DFT results

| compound | space group | system | method | result |
|---|---|---|---|---|
| BaSrZn2Si2 | P-6m2 | - | r2SCAN | volume 25.3 Å³ per atom |
| MgBeHg2Te4 | P3m1 | - | AM05 | calculated smallest direct gap 0.243 eV |
| BeCdHgSe3 | P3m1 | +1% (0001) biaxial strain, out-of-plane dimension fixed | HSE06 | calculated smallest direct gap 1.202 eV; hole mass (harmonic mean over directions) 0.260 m_e; energy relative to the unstrained cell 1.560 meV/atom; mean in-plane stress, positive in tension 1.097 GPa |
| RbAu3S2 | C2/m | - | EV93 | calculated smallest direct gap 1.713 eV |